Calculated properties

Compound	Space group	System	Functional	Result
orthorhombic La4Cu4AsP3	Imm2	-	PET-OMat-S (machine-learned potential)	average volume per atom 20.4 Å^3/atom
RuAgSn4	Fmmm	neutral Ru interstitial, 24-atom cell, from the pure elements	DFT-r2SCAN	formation energy 0.54 eV